First-principles data

At the DFT (PBEsol) level, rhombohedral MgCrO3 (R-3, no. 148) shows an elastic tensor component C13 of 107.9 GPa, an elastic tensor component C33 of 270.4 GPa, an elastic tensor component C44 of 73.50 GPa, a highest spin moment of any atom of 1.752 μB, a ν_H of 0.307 and a longitudinal wave velocity of the polycrystalline aggregate of 8.095 km s⁻¹.